Calculated properties

formula & functional & remark & rate per path of hopping in the easiest direction (25 °C) [s⁻¹] & rate per path of hopping in the easiest direction (100 °C) [s⁻¹] & rate per path of hopping in the easiest direction (250 °C) [s⁻¹] & rate per path of hopping in the easiest direction (400 °C) [s⁻¹] \\
\hline
isolated Mn_ad on Al(111) (biaxial tension, ε = 1.5%) & transition-state theory on RPBE with r2SCAN+rVV10's prefactor & not checked against measurements; only a scale, as the barrier is under 3 kT & 5.2e+11 & 7e+11 & 9.9e+11 & 1.2e+12 \\